Simulation summary

According to HSE06, Al$_2$As$_3$In$_2$P [C2/m] (+2.4% biaxial strain in the (001) plane) has a volume of 20.5 Å³ per atom.
At the r2SCAN level, GeHf$_2$Nb$_2$Si [P4mm] shows a volume of 17.8 Å³ per atom.